HSEsol run on C20H28Br2O4 (space group P21/c), at 4 GPa finished: calculated band gap E_g = 4.70 eV
HSE06+D3 run on Au2Bi2O2SSe (space group P4mm), on the lattice of Ag2Bi2O2SSe finished: calculated band gap E_g = 0.62 eV